{"compound": "a-InGaZnO4 obtained at a quenching rate of 3 K ps⁻¹", "system": "In atom (bonded to 6 O; 3.39 Å from the defect) at an O vacancy holding two H (charge +2; as one H on metal and a hydroxyl; the missing O was bonded to 1 In, 1 Ga and 2 Zn; nearest metals Ga at 1.9 Å, Zn at 2.1 Å, Zn at 2.5 Å, In at 2.6 Å and Ga at 3.5 Å)", "method": "LAK on r2SCAN geometries", "remark": "such values missed their lab check, which had only other elements; a learned potential made the glass; includes a lasting rearrangement of the glass", "nuclear quadrupole interaction constant C_Q(¹¹⁵In) [MHz]": 243}